Calculated properties

HSE06 predicts that the (0001) surface of Cu2Sn3 (space group P63/mmc) (6.3 Å film) has a DOS within ~0.2 eV of EF of 0.540 states/eV per atom.
HSE06 predicts that a Sr substitutional on K (site 1 of 2) in alpha-dipotassium ditelluride (1 in 18) (remark: doubtful) has a substitution energy of -1.50 eV.
HSE06 gives the (10-11) surface of MgRh2Bi4 (space group R-3m) (3.9 Å film) a work function of 4.35 eV.
BLYP gives AuCu3Al2 (space group I41/amd) (remark: doubtful: it includes the strain energy of another functional's geometry) a formation energy of -0.18 eV/atom.
PBEsol+DMFT predicts that an In substitutional on Si in A15 trimolybdenum silicide (space group Pm3̄n) (25% In) has a maximum long-time d-shell magnetic moment in the paramagnetic phase of 0.041 Bohr magnetons and a largest instantaneous d-shell moment m_inst of 1.749 Bohr magnetons.
HSE06 predicts that the (101) surface of YbCuSb2 (space group P4/nmm) (11.7 Å film) has a DOS within ~0.2 eV of EF of 0.336 states/eV per atom.
r2SCAN gives the NiRu₆Ta₅ (001) surface (space group Immm) (19.1 Å film) a DOS within ~0.2 eV of EF of 0.604 states/eV per atom.
HSE06 gives cubic barium calcium tungsten oxide a formation energy of -2.85 eV/atom.
MS-B86bl predicts that a thin (001)-oriented layer of GeHf (about 10 Å thick, with Pb for the outermost Ge) has a calculated band gap of 0.00 eV.
r2SCAN predicts that the AgSbSn₂ (112̄0) surface (space group R3̄m) (8.4 Å film) has an average nearest-neighbor distance ⟨dNN⟩ of 2.870 Å, a slab thickness d between the centres of the outermost atoms of 6.987 Å and a minimum interatomic distance of 2.827 Å.
r2SCAN gives Al substituting for Si in CdSiAs2 (space group P-4m2) (1 in 8) a DOS within ~0.4 eV of EF of 0.247 states/eV per atom.
PBEsol gives ordered In₀.₈Ga₀.₂N (space group Imm2) a bulk elastic modulus of 143 GPa.
SCAN predicts that a neutral Li-on-Cd antisite in CdLi₄P₂ (space group R3̄m) (28-atom cell, from the pure elements) (remark: doubtful: it includes the strain energy of another functional's geometry) has an energy of formation of 0.29 eV.
LDA gives the Hf₂Ir (001) surface (space group I4/mmm) (5.2 Å film) (remark: doubtful: it includes the strain energy of another functional's geometry) a surface energy σ of 2.22 J/m².
PBEsol predicts that a neutral vacancy on the Hf sublattice (site 1 of 3) in C₇Hf₃Nb₃Ti (space group Cm) (42-atom cell) has a DOS within ~0.4 eV of EF of 0.297 states/eV per atom.
PBEsol predicts that the (10-10) surface of IrCu3 (space group P63/mmc) (9.0 Å film) has a surface energy σ of 1.53 J/m².
rev-vdW-DF2 predicts that an atomically thin sheet of CdI₃Li (space group C2/m) (1 layer) has an ionization potential (IP) of 6.60 eV.
r2SCAN gives Cu₂HfPd₅ (space group I4/mmm) a cell volume per atom of 14.5 Å^3/atom.
r2SCAN gives a neutral vacancy on the Ba sublattice (site 1 of 3) in Au₂Ba₇In₂ (space group C2/m) (33-atom cell) (remark: doubtful: the average over energy may be far from the value at the Fermi level itself, and can even change the other way) a DOS within ~0.4 eV of EF of 0.981 states/eV per atom.
HSE06 gives NaLaTl2I6 (space group R3) a calculated widest DOS gap near the Fermi level EF of 4.145 eV and a calculated HOMO-LUMO gap of 4.145 eV.
LDA gives a Sn substitutional on Sb (5-fold site) in CuSb₃Ti₂ (space group P4̄m2) (1 in 12) a DOS within ~0.4 eV of EF of 0.765 states/eV per atom.
r2SCAN gives a neutral In vacancy in FrTl2In (space group P21/m) (32-atom cell) a DOS within ~0.4 eV of EF of 0.467 states/eV per atom.
r2SCAN predicts that BiMg₅Rh₆ (space group Cmmm) has a formation energy of -0.49 eV/atom.
LDA predicts that a neutral vacancy on the Pt sublattice in PtSe₂Te₂Zr (space group P3̄m1) (24-atom cell, from the pure elements) (remark: doubtful: it includes the strain energy of another functional's geometry) has an energy of formation of 2.37 eV.